First-principles data

1. C8H8BrNO2 (space group #4): r²SCAN+D3(BJ) d_max from N to its first coordination shell 1.012 Å
2. C12H12N2Te2 (space group #2), under an applied pressure of 2 GPa: r²SCAN+D3(BJ) d_max from N to its first coordination shell 1.338 Å, volumetric strain -11.20 %
3. C9H11NO3 (space group #1), under an applied pressure of 2 GPa: rVV10 d_max from N to its first coordination shell 1.030 Å, volumetric strain -9.114 %
4. C6H12AgN2O8 (space group #2): r²SCAN+D3(BJ) d_max from N to its first coordination shell 1.347 Å
5. C14H22Cl2Cu2N4O2 (space group P-1), at 6 GPa: r²SCAN+D3(BJ) d_max from N to its first coordination shell 1.438 Å, volumetric strain -19.06 %
6. SrCaN4 (space group #5), under an applied pressure of 6 GPa: DFT-r2SCAN d_max from N to its first coordination shell 1.234 Å, volumetric strain -6.848 %
7. C20H12F2N4O4 (space group #15), biaxially strained by +1.5% in the (100) plane: rVV10 d_max from N to its first coordination shell 1.355 Å, out-of-plane strain normal to (100) -1.835 %
8. Sr2TaNO3 (space group #71), biaxially strained by +3% in the (001) plane: DFT-HSE06 d_max from N to its first coordination shell 2.087 Å, out-of-plane strain normal to (001) -1.745 %